trigonal zirconium tin platinum sulfide (ZrSnPtS6) (space group #156) was studied in optPBE-vdW, where its lowest Γ-point phonon frequency excluding acoustic modes (imaginary reported as negative) equals 19.09 cm-1.
orthorhombic AlIn2BAs4 (space group #38) (at p = 1 GPa) was studied in DFT (PBEsol), where its lowest Γ-point phonon frequency excluding acoustic modes (imaginary reported as negative) equals 39.87 cm-1.
trigonal CaCu2AgZn2 intermetallic (space group #164) was studied in DFT (PBEsol), where its lowest Γ-point phonon frequency excluding acoustic modes (imaginary reported as negative) equals 87.70 cm-1.
Within DFT (PBEsol), orthorhombic lanthanum thallium telluride (La2TlTe) (space group #63) is found to have a lowest Γ-point phonon frequency excluding acoustic modes (imaginary reported as negative) of 30.22 cm-1.
Within HSE06 hybrid DFT, orthorhombic Hf2Sn intermetallic (space group #65) ((100) plane strained biaxially by +2%, remaining dimensions unchanged) is found to have a lowest Γ-point phonon frequency excluding acoustic modes (imaginary reported as negative) of 78.06 cm-1.
monoclinic potassium gallium indium oxide (K2GaInO4) (space group #10) was studied in r2SCAN meta-GGA, where its lowest Γ-point phonon frequency excluding acoustic modes (imaginary reported as negative) equals 108.8 cm-1.
Within r2SCAN meta-GGA, tetragonal ordered SnS0.5Se0.5 (space group #141) (at p = 2 GPa) is found to have a lowest Γ-point phonon frequency excluding acoustic modes (imaginary reported as negative) of -73.03 cm-1.
Within PET-OMAD-S (machine-learned potential), C54 TiGe2 (space group #70) ([001] axis strained by -1.5%, remaining dimensions unchanged) is found to have a lowest Γ-point phonon frequency excluding acoustic modes (imaginary reported as negative) of 107.6 cm-1.
cubic ordered Ta0.5Nb0.5W (space group #216) was studied in DFT-LDA, where its lowest Γ-point phonon frequency excluding acoustic modes (imaginary reported as negative) equals 165.6 cm-1.
Within MACE-MPA-0 (machine-learned potential), monoclinic potassium cadmium oxide (K6Cd3O) (space group #12) is found to have a lowest Γ-point phonon frequency excluding acoustic modes (imaginary reported as negative) of 21.54 cm-1.
Within DFT-LDA, cubic potassium lead iridium hydride (KPbIrH6) (space group #216) is found to have a lowest Γ-point phonon frequency excluding acoustic modes (imaginary reported as negative) of 59.35 cm-1.
Within HSE06 hybrid DFT, trigonal CaNi2AgZn2 intermetallic (space group #164) is found to have a lowest Γ-point phonon frequency excluding acoustic modes (imaginary reported as negative) of 86.77 cm-1.
w-InN (applied [1-100]–[0001] shear of +4.5%) was studied in rev-vdW-DF2, where its lowest Γ-point phonon frequency excluding acoustic modes (imaginary reported as negative) equals 78.82 cm-1.
Within r2SCAN meta-GGA, SrFe2S4 (space group I4/m) (on the lattice of BaFe2S4) is found to have a lowest Γ-point phonon frequency excluding acoustic modes (imaginary reported as negative) of -60.63 cm-1.
tetragonal Pt4Zn intermetallic (space group #87) was studied in HSE06 hybrid DFT, where its lowest Γ-point phonon frequency excluding acoustic modes (imaginary reported as negative) equals 95.39 cm-1.
CdZn4S4Se (space group R3m) was studied in PET-MAD-S 1.6 (machine-learned potential), where its lowest Γ-point phonon frequency excluding acoustic modes (imaginary reported as negative) equals 31.45 cm-1.